Nb₂TaTiC₂ (P3m1) by PBEsol+DMFT -> calculated Eg 0.0 eV
AlGa₆N₇ (R3m) by DFT-r2SCAN -> calculated Eg 2.4 eV